First-principles data

An In atom (bonded to 6 O; 3.74 Å from the defect) at an O vacancy holding two H (charge 0; as two H on metals; the missing O was bonded to 2 In and 1 Zn; nearest metals In at 2.0 Å, Zn at 2.1 Å, In at 2.1 Å, Zn at 3.6 Å and Zn at 3.6 Å) in underdense amorphous InGaZnO$_{4}$ of density 5.53 g/cm³ was studied in r²SCAN (remark: not checked against measurements; a learned potential made the glass; with the core hole its sign may differ), where its initial-state chemical shift of the In 1s binding energy from its mean in the defect-free film equals 0.27 eV and its initial-state indium 1s core-electron binding energy minus that of the same atom without the defect equals -0.10 eV.
Within r²SCAN, an In atom (neighbours O at 2.07, 2.12, 2.23 and 2.31 Å; H at 1.83 Å; nearest metal Zn at 3.17 Å; 1.83 Å from the defect) at an O vacancy holding one H (charge +1; as H on metal; the missing O was bonded to 3 In; nearest metals In at 2.1 Å, In at 2.1 Å, In at 2.6 Å, In at 3.3 Å and Zn at 3.5 Å) in amorphous In-Ga-Zn-O (In:Ga:Zn = 2:1:2) (remark: not checked against measurements; a learned potential made the glass; without the cell's charged background, about 0.2 eV higher per unit of positive charge; with the core hole its sign may differ) is found to have an initial-state chemical shift of the In 1s binding energy from its mean in the defect-free film of 0.41 eV and an initial-state indium 1s core-electron binding energy minus that of the same atom without the defect of 0.34 eV.
Within r²SCAN, an In atom (bonded to 6 O; 2.62 Å from the defect) at interstitial H (charge +1; as a hydroxyl; nearest metals In at 2.6 Å, In at 2.6 Å, In at 2.8 Å, In at 2.8 Å and In at 3.5 Å) in amorphous form of In$_{2}$O$_{3}$ (remark: not checked against measurements; a learned potential made the glass; without the cell's charged background, about 0.2 eV higher per unit of positive charge; with the core hole its sign may differ) is found to have an initial-state chemical shift of the In 1s binding energy from its mean in the defect-free film of -0.04 eV and an initial-state indium 1s core-electron binding energy minus that of the same atom without the defect of 0.32 eV.
An In atom (bonded to 6 O; 3.83 Å from the defect) at interstitial H (charge -1; as H on metal; nearest metals Zn at 1.6 Å, In at 1.9 Å, Zn at 2.4 Å, Zn at 2.7 Å and In at 2.8 Å) in a-In-Zn-O (cation ratio In:Zn = 1:1) was studied in r²SCAN (remark: not checked against measurements; a learned potential made the glass; usually not the lowest form at this charge; without the cell's charged background, about 0.2 eV higher per unit of positive charge; with the core hole its sign may differ), where its initial-state chemical shift of the In 1s binding energy from its mean in the defect-free film equals -0.15 eV and its initial-state indium 1s core-electron binding energy minus that of the same atom without the defect equals -0.11 eV.